First-principles data

At the r2SCAN+rVV10 shifted to the HSE06 gap level, Li2Pb3Br8 in C2/m shows a long-wavelength refractive index of 2.05, a high-frequency dielectric constant ε∞ of 4.22, a real part of the complex refractive index at 589 nm of 2.14, a static electronic birefringence of 0.035, a refractive-index anisotropy at 589 nm of 0.039 and a νd of 17. According to r2SCAN+U shifted to the HSE06 gap, tetragonal Fe2CaO4 in #141 has a long-wavelength refractive index of 2.07, a high-frequency dielectric constant ε∞ of 4.30, a real part of the complex refractive index at 589 nm of 2.16, a static electronic birefringence of 0.005, a refractive-index anisotropy at 589 nm of 0.004 and a νd of 15.